First-principles data

According to PET-OMAD-S (machine-learned potential), CaZn3Ge2 (C2/m) has a volume of 18 Å³/atom. According to PBEsol, the (11-20) face of vanadium(III) sulfide (V2S3) (R-3c) (5.6 Å thin film) has a surface energy of 1.0 J/m2. At the PBEsol+DMFT level, neutral interstitial rubidium in RbNiInCl6 (P312) (27-atom simulation cell) shows a largest lasting moment of a d shell in the paramagnet of 1.907 μB and a largest instantaneous moment of a d shell of 1.935 μB. According to PET-OMat-S (machine-learned potential), neutral selenium on the tellurium site (site 1 of 3) in Cd5ZnSe3Te3 (P3m1) (36-atom cell, μi = μi(pure element)) has a formation energy of -0.4 eV. According to r2SCAN, Hf2Ir2CoNiAl2 (P-4m2) has a density of states within about 0.4 eV of the Fermi level of 0.417 states/eV per atom, a spin polarisation near the Fermi level of 31.28 % and a largest spin moment on one atom of 1.434 μB. According to HSE06, TiVGe (P4/nmm) has a theoretical band gap of 0.0 eV. At the HISS level, the (10-11) face of Fe3AlGe (R-3m) (16.8 Å thin film) shows a density of states within about 0.2 eV of the Fermi level of 0.260 states/eV per atom, a spin polarisation near the Fermi level of 14.15 % and a largest spin moment on one atom of 2.913 μB. At the PBEsol level, neutral bismuth on the lanthanum site (site 4 of 5) in MgLa14Bi (P4/mmm) (32-atom cell, μi = μi(pure element)) shows a formation energy of -1.7 eV. According to HSE06+D3(BJ), Bi8Se5Cl (R3m) (middle pair) (remark: doubtful: it includes the strain energy of another functional's geometry) has an interaction energy of the pair (negative for attraction) of 0.434 eV. At the HSE06 level, a tungsten substitutional on tantalum (site 2 of 4) in Ta7Mo (P2/m) (1-in-28 replacement) shows a density of states within about 0.4 eV of the Fermi level of 0.910 states/eV per atom. At the r2SCAN level, a neutral molybdenum vacancy defect (next to 2 Mo and 6 Nb) in Nb2Mo3 (R-3m) (35-atom simulation cell) shows a density of states within about 0.4 eV of the Fermi level of 0.628 states/eV per atom. According to revTPSS, the (010) face of Pb4SnSSe4 (C2/m) (6.4 Å thin film) (remark: doubtful: it includes the strain energy of another functional's geometry) has a surface energy of 0.5 J/m2. According to HSE06, LaNiO6At (P312) (remark: doubtful) has a theoretical widest gap near the Fermi level of 1.304 eV. At the r2SCAN level, a neutral magnesium vacancy defect in ordered Mg0.25Cd0.25Zn0.5O (I-4) (32-atom simulation cell) shows a net spin moment of the cell of 2 μB and a largest spin moment on one atom of 0.404 μB. At the HSE12s level, the (001) surface of Pt3Sn4 (C2/m) (10.8 Å film) shows a work function of 4.6 eV. According to HSE06, a neutral germanium vacancy defect (site 4 of 13) in ordered Sn0.1875Ge0.8125 (Cm) (48-atom supercell, Ge-rich conditions) (remark: doubtful: it includes the strain energy of another functional's geometry) has a formation energy of -0.1 eV. At the PBEsol level, N substituting for C in V3AlC2 (P63/mmc) (1 in 16) shows a density of states within about 0.4 eV of the Fermi level of 0.511 states/eV per atom. According to r²SCAN+D3(BJ), an ultrathin sheet of scandium(III) selenide (Sc2Se3) (P-3m1) (2-layer slab) has a cleavage energy of 0.3 J/m2. At the r²SCAN+D3(BJ)-ATM level, F substituting for N (site 2 of 2) in Sc5MoN6 (C2/m) (1 in 18) shows a density of states within about 0.4 eV of the Fermi level of 0.324 states/eV per atom. According to evGW0@PBEsol, NaBa4B3N6 (Im-3m) has a theoretical widest gap near the Fermi level of 3.293 eV and a theoretical gap between filled and empty levels of 3.293 eV. At the MACE-MPA-0 (machine-learned potential) level, As substituting for N in Sr2RhPtN (P4/mmm) (1 in 6) shows a substitution energy of 1.2 eV. According to vdW-DF3-opt1, Zn6SSe5 (Pmm2) has a theoretical widest gap near the Fermi level of 1.085 eV and a theoretical gap between filled and empty levels of 1.085 eV. According to optB88-vdW, a phosphorus substitutional on tellurium (site 2 of 7) in HfPd3Te7Se (P3m1) (1-in-21 replacement) has a density of states within about 0.4 eV of the Fermi level of 0.449 states/eV per atom. At the PBEsol level, a neutral aluminum vacancy defect (site 3 of 4) in CaMg3Al8 (P3m1) (36-atom simulation cell) shows a density of states within about 0.4 eV of the Fermi level of 0.444 states/eV per atom.